Simulation summary

| Compound | Symmetry | Functional | Result | measured |
|---|---|---|---|---|
| BiScSnO5 | Cc | r2SCAN+rVV10 | theoretical density 7.13 g cm⁻³; formation energy ΔE_cp relative to the most competing phases 80 meV/atom; cohesive energy (E_coh) 5.38 eV per atom | - |
| FeCoCu2Be3 | I4mm | r2SCAN | theoretical density 6.51 g cm⁻³; cohesive energy (E_coh) 4.18 eV per atom; Fermi-level density of states 0.342 per eV per atom | - |
| CsFe12Si16O48 | P2 | r2SCAN+U+rVV10 | theoretical density 3.40 g cm⁻³; formation energy ΔE_cp relative to the most competing phases 31 meV/atom | - |
| Cu4HfO4 | I4_1/a | r2SCAN | theoretical density 7.65 g cm⁻³; formation energy ΔE_cp relative to the most competing phases 176 meV/atom; cohesive energy (E_coh) 5.13 eV per atom | - |
| PtWSe3 | P3 | r2SCAN+rVV10 | theoretical density 9.72 g cm⁻³; formation energy ΔE_cp relative to the most competing phases 52 meV/atom; cohesive energy (E_coh) 4.99 eV per atom; Fermi-level density of states 0.23 per eV per atom | - |
| BaFe2O4 | Cmc21 | r2SCAN+U | theoretical density 4.77 g cm⁻³; formation energy ΔE_cp relative to the most competing phases -24 meV/atom | density 4.806 g/cm³ (orthorhombic, X-ray density, XRD Rietveld refinement) |
| BeGeW2Te6 | P1 | r2SCAN+rVV10 | theoretical density 7.72 g cm⁻³; formation energy ΔE_cp relative to the most competing phases 57 meV/atom; cohesive energy (E_coh) 4.09 eV per atom; Fermi-level density of states 0.16 per eV per atom | - |
| Zn3Sc2N4 | P6_3/mmc | r2SCAN | theoretical density 5.55 g cm⁻³; formation energy ΔE_cp relative to the most competing phases 0 meV/atom; cohesive energy (E_coh) 4.50 eV per atom | - |
| VMoCoAgZnSi | P-1 | r2SCAN | theoretical density 8.34 g cm⁻³; formation energy ΔE_cp relative to the most competing phases 82 meV/atom; cohesive energy (E_coh) 4.25 eV per atom; Fermi-level density of states 0.55 per eV per atom | - |
| Ti3CTe | C2/m | r2SCAN+rVV10 | theoretical density 6.17 g cm⁻³; formation energy ΔE_cp relative to the most competing phases 152 meV/atom; cohesive energy (E_coh) 5.66 eV per atom; Fermi-level density of states 0.49 per eV per atom | - |
| beryllium sulfate | I-4 | r2SCAN | theoretical density 2.50 g cm⁻³; formation energy ΔE_cp relative to the most competing phases -185 meV/atom; cohesive energy (E_coh) 5.00 eV per atom | density 2.44 g/cm³ (298 K) |
| CoSiTe4 | P2/m | HSE06+D3 | theoretical density 7.41 g cm⁻³ | - |
| BaCaPd2O5 | P2_1 | r2SCAN | theoretical density 5.80 g cm⁻³; formation energy ΔE_cp relative to the most competing phases 103 meV/atom; cohesive energy (E_coh) 4.64 eV per atom | - |
| Ca3CTe | Pm-3m | r2SCAN+rVV10 | theoretical density 3.47 g cm⁻³; cohesive energy (E_coh) 4.08 eV per atom; Fermi-level density of states 0.111 per eV per atom | - |
| Cr2W2O9 | Pmmn | r2SCAN | theoretical density 5.80 g cm⁻³; formation energy ΔE_cp relative to the most competing phases 163 meV/atom; cohesive energy (E_coh) 5.94 eV per atom | - |
| Zn3VO5 | Pmn2_1 | r2SCAN+U | theoretical density 4.61 g cm⁻³; formation energy ΔE_cp relative to the most competing phases 63 meV/atom | - |